Calculated properties

AgMo (Cmme, no. 67) / r²SCAN / ρ: 10.25 g/cm3 / avg. NN distance rNN: 2.688 Å / a-axis lattice constant: 3.186 Å / lattice constant b: 4.470 Å / lattice constant c: 9.277 Å / average of the 14 shortest interatomic distances from the Ag site: 2.995 Å
AgAuSn (R3m) / GGA-PBE / formation energy per atom: 0.01 eV atom⁻¹
BN (F-43m), +3% biaxial strain in the (001) plane, other dimensions held / r²SCAN / E(ε) − E(0): 30.44 meV atom⁻¹ / ⟨σ∥⟩ (tension positive): 26.57 GPa
CaC2-I (I4/mmm), -3% uniaxial strain along [110] / PBE0@PBE / theoretical band gap: 3.20 eV
wurtzite cadmium(II) selenide, external pressure of 4 GPa / DFT-LDA / theoretical band gap: 0.58 eV; vs measured: CdSe (P63mc) at ambient pressure: band gap = 1.7 eV (bulk)
In2AlAs3 (Imm2, no. 44) / PET-OMAD-S (machine-learned potential) / bulk modulus B0: 57 GPa
GaAl2As2Sb (I-4m2) / GGA-PBEsol / polycrystalline shear wave velocity: 2.845 km/s / θD from elastic constants: 322.5 K
cooperite (platinous sulfide), external pressure of 5 GPa / GGA-PBEsol / a-axis lattice constant: 3.411 Å / lattice constant c: 6.072 Å / ρ: 10.68 g/cm3 / avg. NN distance rNN: 2.283 Å / shortest S–neighbor distance in the first coordination shell: 2.283 Å / longest S–neighbour distance in the first coordination sphere: 2.283 Å; vs measured: PtS (cooperite, P42/mmc) at ambient pressure: a = 3.47, c = 6.12 Å, density = 10.254 g/cm³ (X-ray)